Calculated properties

compound	symmetry	system	method	remark	result
near-interface arsenic vacancy in the HfO2/Ga-terminated GaAs(001) stack	-	7.6 Å into the GaAs from interface 1, the upper cation-terminated (001) face of GaAs against HfO2, at a site bonded to 4 Ga	HSE	one site in one model	net spin moment (charge state +3) 0.00 μB; shortest distance across the vacancy, Ga-Ga (charge state +3) 4.75 Å
the reaction CHCHCCCHCHCCH* → CHCCHCHCC* + C2H2* on Rh(100)	-	-	rev-vdW-DF2	-	C-C distance in the transition state (breaking bond) 1.81 Å; magnitude of the transition state's imaginary frequency (rigid slab) 392 cm-1; net Bader charge on the adsorbate in the transition state -0.96 e; zero-point correction to the forward barrier -0.07 eV
ligand-exchange pathway from VCl4 + BH3 to VHCl3 + BH2Cl in the gas phase	-	-	ωB97M-V//ωB97X-D3(BJ)	not checked against measurements	reaction enthalpy at 298 K 21.5 kJ/mol; Gibbs energy of reaction at 100 °C and 1 bar 5.6 kJ/mol; Gibbs energy of reaction at 200 °C and 1 bar 1.4 kJ/mol; Gibbs energy of reaction at 300 °C and 1 bar -2.8 kJ/mol; Gibbs energy of reaction at 400 °C and 1 bar -7.0 kJ/mol
Si2N2O (disilicon dinitride oxide)	-	recoil event initiated on the nitrogen sublattice, sinoite structure, axes c < b < a, bonded to 3 Si, 200-atom cell at 0 K, kicked along [-0.82 0.89 1], 38° from pointing at a bonded neighbour, on a line that passes 1.0 Å from the O atom 2.5 Å ahead, one trajectory after a recoil of 20.6 eV	r2SCAN molecular dynamics	-	distance of the struck atom from its site (at 25.89 fs) 2.21 Å; distance of the struck atom from its site (at 38.94 fs) 2.79 Å; distance of the struck atom from its site (at 60.3 fs) 3.26 Å; distance of the struck atom from its site (at 87.99 fs) 3.30 Å; distance of the struck atom from its site (at 130.09 fs) 3.39 Å; distance of the struck atom from its site (at 196.18 fs) 3.46 Å
rearranged form of amorphous SiO2 with OH, then modified (added HCl: 1.4 per nm²)	-	recoil ejection of SiCl(OH) from the surface, kick along the outward normal to the group SiCl(OH) as a whole, which has 2 Si-O bonds to the surface and whose Si lies 2.65 Å below the highest atom, 1.45 nm² cell at 0 K, one trajectory after a recoil of 17.84 eV, the departing fragment being the kicked atoms with any ligands that hung on them, less any that have broken away	r2SCAN molecular dynamics	may be off, as the trajectory didn't conserve energy well; a learned potential made the glass	magnetic moment within the departing fragment's atomic spheres (at 8.22 fs) 0.00 μB; magnetic moment within the departing fragment's atomic spheres (at 16.79 fs) 0.00 μB; magnetic moment within the departing fragment's atomic spheres (at 28.77 fs) 0.00 μB; magnetic moment within the departing fragment's atomic spheres (at 43.65 fs) 0.00 μB; magnetic moment within the departing fragment's atomic spheres (at 64.61 fs) 0.11 μB; magnetic moment within the departing fragment's atomic spheres (at 108.78 fs) 0.00 μB
bare Ir(111)	-	reaction Et* → CH2=CH2* + H* (ligand's decomposition on a metal; following C2H6 → Et* + H), 1.02 nm² cell	rev-vdW-DF2//r2SCAN+rVV10	-	activation barrier 0.50 eV; reverse barrier (from an intermediate) 0.57 eV
4H-carborundum	-	Na on the C site (Na(C)), 4H polytype, hexagonal (h) C site, charge +2, 1 unpaired electron, Na relaxed off the site, like an interstitial beside a vacancy, no free-carrier scattering, 1e20 defects/cm³, averaged over directions	PBEsol (partly with r2SCAN force constants) + T-matrix and Boltzmann transport	the same calculation in r2SCAN missed its lab check on dopants that give free carriers; the defect's scattering is probably a little low; leaves out scattering by the defect's spin or reorientation; may not be converged in the phonon mesh; from a small supercell, whose images affect the defect strongly; rough, as a distortion around the defect is nearly unstable; sensitive to a small gap between the defect's levels	lattice thermal conductivity at 300 K (free paths limited by boundaries to 20 nm) 22.5 W/(m K); lattice thermal conductivity at 300 K (free paths limited by boundaries to 100 nm) 43.7 W/(m K); lattice thermal conductivity at 300 K (free paths limited by boundaries to 1000 nm) 69.1 W/(m K)
H interstitial in amorphous In-Y-O (In:Y = 5:1)	-	-	HSE	a learned potential made the glass; not checked against measurements; the RPA puts such levels lower in energy	standard deviation over sites of the transition level (+1/-1, counting only the hydride at -1) 0.26 eV
unsaturated bond on a C atom bonded to three Si atoms, close to the interface of SiO2 on the polar faces of 4H-SiC, model 3	-	0.8 Å into the 4H-SiC from interface 2, the C face, (000-1), of 4H-SiC against SiO2, total charge 0, reaction: C• + H2 → C-H + H	r²SCAN	one path at one site in one model; the same calculation in HSE06 missed its lab check	energy of the initial state relative to the neutral dangling bond alone and H2 in the gas 0.18 eV; energy of the transition state relative to the neutral dangling bond alone and H2 in the gas 0.39 eV; energy of the final state relative to the neutral dangling bond alone and H2 in the gas 0.21 eV; reaction energy from separated reactants to separated products 0.20 eV
gas-phase dissociation Mg(EtCp)(OH)⁻ → Mg(OH)⁻ + EtCp	-	-	ωB97M-V//ωB97X-D3(BJ)	not checked against measurements; the ion is at best metastable	dissociation energy at 0 K 2.28 eV
MgO (magnesium monoxide)	-	vacancy–Ti complex (V(O)–Ti(Mg)), charge 0, spin 1, about C4v symmetry, nucleus: O with 6 Mg at 2.10 to 2.11 Å, 4.59 Å from the atom with the most spin, mean of 4 alike	r2SCAN on HSE06 geometries	in a test radical the isotropic part was over 25% off the all-electron value	isotropic ¹⁷O hyperfine coupling a 3.27 MHz; axial ¹⁷O hyperfine coupling b (A∥ = a + 2b) 0.21 MHz
thermal ALD of TiSi2 from Ti(C6H6)2 first, then Si2Cl6, then H2, on an Si-terminated C49-TiSi2(021) surface with a < c < b	-	doses: 10 Pa for 2 s then 100 Pa for 10 s then 100 Pa for 10 s, with 5 s purges	a mean-field microkinetic model on RPBE//rev-vdW-DF2 (worse than guessing on published processes)	this model missed its lab check; growth from the precursor alone may be false; the model has no sink for the precursor's carbon, so any that stays limits growth; no growth of TiSi2; that may be false, as this functional puts deposition too far uphill	net Si growth per cycle (100 °C) 0.00 atoms/nm²; net Ti growth per cycle (100 °C) 0.00 atoms/nm²; net Si growth per cycle (200 °C) 0.00 atoms/nm²; net Ti growth per cycle (200 °C) 0.00 atoms/nm²; net Si growth per cycle (300 °C) 0.00 atoms/nm²; net Ti growth per cycle (300 °C) 0.00 atoms/nm²
ZnO (zinc monoxide)	-	As on the Zn site (As(Zn)), net spin 0 μB at charge +3 and 1 μB at charge +2	HISS	one charge is never the lowest (negative U); such values missed their lab check	vertical photoionization energy (electron release from charge +2) 2.47 eV; vertical emission energy if radiative (hole capture at charge +2) 0.99 eV
the reaction cyclo[CCCH2CHCHCHCHCH]* → cyclo[CCCH2CCHCHCHCH]* + H* on Al/Cu-terminated θ-CuAl2(101)	-	-	rev-vdW-DF2	-	C-H distance in the transition state (breaking bond) 1.74 Å; magnitude of the transition state's imaginary frequency (rigid slab) 1118 cm-1; net Bader charge on the adsorbate in the transition state -2.11 e; zero-point correction to the forward barrier -0.21 eV
ZnSe:I (F-43m, N_I = 3.4×10²⁰ cm⁻³, 1.56% of Se sites)	-	periodic array of neutral dopants, at the undoped r2SCAN lattice, no spin-orbit coupling	r²SCAN	not checked against measurements	number of free electrons per dopant 1
polar orthorhombic hafnium dioxide	#29	Zr on the Hf site (Zr(Hf)), charge -1, spin 1/2, about C1 symmetry, nucleus: Hf with 7 O at 2.05 to 2.23 Å, 3.39 Å from the atom with the most spin	HSE	hardly checked against measurements for such a metal; the electron may be partly the host's own; the isotropic part lacks core polarization	isotropic ¹⁷⁷Hf hyperfine coupling a -4.97 MHz; axial ¹⁷⁷Hf hyperfine coupling b (A∥ = a + 2b) 0.82 MHz
NbSi2 (niobium disilicide)	#180	C40 structure, in tension along [0001], other stresses relaxed	r²SCAN	past the first instability in r2SCAN	distance between the Si-Si neighbours that the load stretches most (at 17.5% tensile strain) 2.895 Å; distance between the Si-Si neighbours that the load stretches most (at 20% tensile strain) 2.945 Å; distance between the Si-Si neighbours that the load stretches most (at 22.5% tensile strain) 2.994 Å
monoclinic ZrO2	P21/c	Cl on O's site next to Ta on Zr's site, charge +1, spin 1/2, on the O site with 3 Zr at a mean 2.09 Å, about C1 symmetry, nucleus: Zr with 7 O at 2.05 to 2.26 Å, 3.49 Å from the atom with the most spin	HSE	not checked against measurements	quadrupole coupling eQVzz/h of ⁹¹Zr -22.1 MHz; field-gradient asymmetry η 0.49
polar orthorhombic (Pca21) ZrO2 with Ca on 6.25% of the cation sites and compensating vacancies on 3.12% of the O sites	-	(111) film at 0% biaxial strain, one quasi-random Zr30Ca2O62 cell	r2SCAN+rVV10	the polar phase is strongly distorted	mean Bader charge of Ca 1.60 e; mean Bader charge of Zr 2.69 e; mean Bader charge of O -1.35 e
initially bare Al(100), after adsorbing 18.9 N per nm²	-	reaction NH3(g) → N(surface) + 3/2 H2(g), 1.27 nm² cell	r2SCAN+rVV10	this method missed its lab check; a rebuilt layer, which a real surface needn't reach	mean reaction energy (from zero up to this coverage) -1.45 eV
hydroxylated alpha-Al2O3 (0001) surface with 15.3 bridging OH groups per square nanometre	-	reaction O-H* + Sb(NMe2)3 → O-Sb(NMe2)2* + HNMe2 (first ligand exchange), 1.37 nm² cell	transition-state theory on rev-vdW-DF2//r2SCAN+rVV10	r2SCAN+rVV10 missed its lab check on barriers	log10 of the rate constant of crossing the barrier in s⁻¹ (from the adsorbed state, 100 °C) 3.5; log10 of the rate constant of crossing the barrier in s⁻¹ (from the adsorbed state, 200 °C) 5.2; log10 of the rate constant of crossing the barrier in s⁻¹ (from the adsorbed state, 300 °C) 6.3; log10 of the rate constant of crossing the barrier in s⁻¹ (from the adsorbed state, 400 °C) 7.0
In2O3(111) (bixbyite, clean surface)	-	N atom (bonded to 2 C and Hf, and to In of the surface; one of 2 alike) of intact adsorbed Hf(NMe2)4, coverage 0.56 per nm²	r2SCAN+rVV10	-	bond length N-C 1.47 Å; bond length N-Hf 2.22 Å; bond length N-In (to the surface) 2.30 Å; height above the adsorbate-free surface's top heavy atom 1.2 Å
(0001) surface of β-Si3N4 covered with NH2 (6.0 nm⁻²) and NH (6.0 nm⁻²)	-	reaction N-H* + TiF4 → N-TiF3* + HF (first ligand exchange), 1.50 nm² cell	HSE06-D3(BJ)//r2SCAN+rVV10 with a ωB97M-V cluster correction	r2SCAN+rVV10 missed its lab check on barriers	activation barrier (from the adsorbed state) 1.44 eV; transition-state energy (relative to the separated reactants) 0.19 eV; reverse barrier (from the adsorbed products) 0.00 eV; overall barrier (largest rise from any state to a later one, desorption included) 1.54 eV
GaAs (gallium monoarsenide)	-	C–As complex (C(As)–As(Ga)), in its lowest form at each charge	HSE	-	lowest principal value of the elastic dipole (positive if it expands the crystal) (charge -1, Fermi level at the valence band top) -8.3 eV; middle principal value of the elastic dipole (positive if it expands the crystal) (charge -1, Fermi level at the valence band top) -8.3 eV; highest principal value of the elastic dipole (positive if it expands the crystal) (charge -1, Fermi level at the valence band top) -6.5 eV
c-boron nitride	-	B vacancy (V(B)), net spin 1 μB at charge -2 and 0 μB at charge -3	r²SCAN	such values missed their lab check	emission width at 0 K (electron capture at charge -2) 0.62 eV; emission width at 0 K (hole capture at charge -3) 0.44 eV
bond-breaking step CH3CH2I* → CH3CHI* + hydrogen adatom on molybdenum (110) with a preadsorbed C6H6 density of 1.7 nm⁻²	-	1.75 nm² cell	r2SCAN+rVV10//rev-vdW-DF2	the same calculation in rev-vdW-DF2 missed its lab check on clean surfaces' barriers; the clean surface's value is doubtful; only an estimate, as no saddle converged; a reactant or product has no intact minimum; the clean surface's cell may differ in width; further bonds break past the saddle	energy of the transition state less that on the clean surface, both relative to the gas -0.03 eV
amorphous oxide of Ga and Zn in the atomic ratio 5:1	-	Zn atom (neighbours O at 1.88, 1.91 and 2.03 Å; nearest metal Ga at 3.14 Å; 2.59 Å from the defect) at an O vacancy (charge +2; the missing O was bonded to 2 Ga and 1 Zn; nearest metals Ga at 2.1 Å, Ga at 2.5 Å, Zn at 2.6 Å, Ga at 2.9 Å and Ga at 3.3 Å)	HSE06 on r2SCAN geometries	such values missed their lab check; a learned potential made the glass; includes a lasting rearrangement of the glass	quadrupole coupling C_Q of ⁶⁷Zn 42.9 MHz; field-gradient asymmetry η 0.73
rutile SnO2	P42/mnm	Cu on Sn's site, charge 0, spin 3/2, about C2v symmetry, nucleus: Cu with 6 O at 1.92 to 2.08 Å, part of the defect and with the most spin	DD-PBE0 on HSE06 geometries	transition-metal guests' couplings missed their lab check; the ground state is unsure; much of the isotropic part may be the PAW potential's error; the orbital term is left out, and may be large	isotropic ⁶³Cu hyperfine coupling a -200 MHz
polar orthorhombic HfO2 (space group 29) with a cation-site Ti fraction of 12.5%	-	(001) film at 0% biaxial strain, one quasi-random Hf28Ti4O64 cell, uniform polarization reversal through the tetragonal structure	GGA-PBEsol	not checked against measurements	switching barrier 55.0 meV per formula unit; energy of the reversed state relative to the start, with the dopants left in place 2.2 meV per formula unit; spontaneous polarization (half the charge switched along c) 55.0 μC/cm²
SiFCH3(ads) → SiCH3(ads) + F(ads) on HfSi(210) (Si termination, b < c < a setting)	-	-	optB88-vdW//rev-vdW-DF2	the same calculation in rev-vdW-DF2 missed its lab check	activation barrier from the adsorbed reactant 0.14 eV
hydrogenated amorphous silicon carbide (a-SiC:H, 42 at.% H, Si40C44H60 cell)	-	reaction Si-C + HBr → Si-Br + H-C of one molecule with one Si-C bond, mean over 3 typical bonds	r2SCAN+rVV10	barely checked against measurements; the glass is a bond-switching model; probably about 0.2 eV too low, to judge by coupled cluster on molecules; many such bonds gave no path; at some sites a higher saddle may lie on the way	transition-state energy (relative to the free gas and the empty glass) 2.53 eV; activation barrier (from the molecule's lowest state beside the bond) 1.04 eV
β-gallia	#12	Zn–Ge complex (Zn(Ga)–Ge(Ga)), charge +1, spin 1/2, on the Ga site with 4 O at a mean 1.84 Å and the Ga site with 4 O at a mean 1.84 Å, about C1 symmetry, nucleus: Ga with 6 O at 1.93 to 2.07 Å, 2.03 Å from the atom with the most spin	HSE	the isotropic part lacks core polarization	principal ⁶⁹Ga hyperfine value (smallest in size) -48.4 MHz; principal ⁶⁹Ga hyperfine value (middle in size) -48.6 MHz; principal ⁶⁹Ga hyperfine value (largest in size) -48.9 MHz